When cubic Ca₂Se₄Si in No. 227 is calculated with r²SCAN, the electronic contribution to the dielectric constant from r2SCAN is 6.09.
When triclinic F₇NbXe in No. 2 is calculated with r²SCAN, the electronic contribution to the dielectric constant from r2SCAN is 2.41.
When Ra3Pb6Te2Se7 in P-31m is calculated with r²SCAN, the electronic contribution to the dielectric constant from r2SCAN is 10.12.
When tetragonal ordered Ga₀.₅Al₀.₅Sb in No. 122 is calculated with r²SCAN, the electronic contribution to the dielectric constant from r2SCAN is 12.34.
We ran r²SCAN on rhombohedral CsNdS₂ in No. 166 and found that its electronic contribution to the dielectric constant from r2SCAN is 4.66.
When anorpiment (arsenic trisulfide) is calculated with r²SCAN, the electronic contribution to the dielectric constant from r2SCAN is 6.23. Measurements on As2S3 (P21/c) find an electronic permittivity of 7.5.
When Ba2LuHfHO5 in Pma2 is calculated with r²SCAN, the electronic contribution to the dielectric constant from r2SCAN is 4.22.
When tetragonal CuGa₃P₂S₂ in No. 115 is calculated with r²SCAN, the electronic contribution to the dielectric constant from r2SCAN is 8.51.